Simulation summary

When Al4P2AsSb (P-42m, #111) is calculated with TASK, the CBM effective mass is 0.26 m0.

We ran r2SCAN on Nb8Ni3Ru (C2/m, #12) and found that its average DOS within approximately ±0.4 eV of the Fermi level is 0.956 states/eV per atom.